First-principles data

Q: What does PBE give for a (101) film of Al2Cu (about 8 Å thick) (remark: doubtful)?
A: The electronic DOS in a window of about ±0.2 eV centered on the Fermi energy is 0.363 states/eV per atom.

Q: What does LDA give for the (001) facet of HfVGe in I4/mmm (d$_{slab}$ = 7.2 Å)?
A: The electronic DOS in a window of about ±0.2 eV centered on the Fermi energy is 0.750 states/eV per atom.

Task: estimate the PBE result for the (100) facet of LaPt$_2$GeSi in P4/nmm (d$_{slab}$ = 4.4 Å).
Answer: electronic DOS in a window of about ±0.2 eV centered on the Fermi energy 0.730 states/eV per atom

Task: estimate the PBEsol result for a (111) thin film of ScIr$_3$ (around 9 angstroms thick, outermost scandium swapped out for titanium).
Answer: electronic DOS in a window of about ±0.2 eV centered on the Fermi energy 1.156 states/eV per atom

Task: estimate the PBEsol result for the (0001) facet of ordered W$_{0.25}$Mo$_{0.75}$ in R$\bar{3}$m (d$_{slab}$ = 4.6 Å).
Answer: electronic DOS in a window of about ±0.2 eV centered on the Fermi energy 0.704 states/eV per atom

Q: What does PBE+SOC give for a (110) thin film of HfRu (around 9 angstroms thick, outermost hafnium swapped out for titanium)?
A: The electronic DOS in a window of about ±0.2 eV centered on the Fermi energy is 0.737 states/eV per atom.

Q: What does PBE give for the (110) facet of CsCl-type PtAl (d$_{slab}$ = 13.0 Å)?
A: The electronic DOS in a window of about ±0.2 eV centered on the Fermi energy is 0.354 states/eV per atom.

Task: estimate the PBE result for the (010) facet of CoPtNi in Imm2 (d$_{slab}$ = 8.9 Å).
Answer: electronic DOS in a window of about ±0.2 eV centered on the Fermi energy 1.269 states/eV per atom, spin polarization around the Fermi energy -64.62 % and maximum site-projected spin moment 1.951 μB

Q: What does PW91+SOC give for rhombohedral antimony (remark: doubtful)?
A: The electronic DOS in a window of about ±0.2 eV centered on the Fermi energy is 0.071 states/eV per atom.

Q: What does PBE give for the (010) surface of Ni2GeSi in Pmc21 (11.5 Å film)?
A: The electronic DOS in a window of about ±0.2 eV centered on the Fermi energy is 0.515 states/eV per atom.

Q: What does PBE give for the (10$\bar{1}$0) facet of Re$_2$N in P6$_3$/mmc (d$_{slab}$ = 7.4 Å)?
A: The electronic DOS in a window of about ±0.2 eV centered on the Fermi energy is 0.619 states/eV per atom.

Task: estimate the PBE+rVV10L result for the (001) facet of lanthanum dodecaboride in Fm$\bar{3}$m (d$_{slab}$ = 3.8 Å).
Answer: electronic DOS in a window of about ±0.2 eV centered on the Fermi energy 0.200 states/eV per atom

Q: What does LDA give for the (100) facet of Ag$_2$PdSn in Pmmn (d$_{slab}$ = 4.6 Å)?
A: The electronic DOS in a window of about ±0.2 eV centered on the Fermi energy is 0.540 states/eV per atom.

Task: estimate the vdW-DF-cx result for Ni$_3$Al$_4$ in C2/m.
Answer: electronic DOS in a window of about ±0.2 eV centered on the Fermi energy 0.496 states/eV per atom

Q: What does PBE give for the (11-20) surface of Nb2CN in P3m1 (9.8 Å film)?
A: The electronic DOS in a window of about ±0.2 eV centered on the Fermi energy is 0.564 states/eV per atom.

Q: What does LDA give for the (100) facet of dicobalt carbide in Pnnm (d$_{slab}$ = 4.3 Å)?
A: The electronic DOS in a window of about ±0.2 eV centered on the Fermi energy is 1.349 states/eV per atom, the spin polarization around the Fermi energy is -45.51 % and the maximum site-projected spin moment is 0.754 μB.